Computed values

Formula & Space group & Case & Method & Remark & Isotropic ¹¹⁹Sn hyperfine coupling a [MHz] & Axial ¹¹⁹Sn hyperfine coupling b (A∥ = a + 2b) [MHz] \\
\hline
rutile SnO2 & P42/mnm & N on O's site next to Zn on Sn's site, charge 0, spin 1/2, about C1 symmetry, nucleus: Sn with 5 O at 2.03 to 2.08 Å and 1 N at 2.17 Å, 2.17 Å from the atom with the most spin & HSE06 & the isotropic part lacks core polarization & 260 & 7.28 \\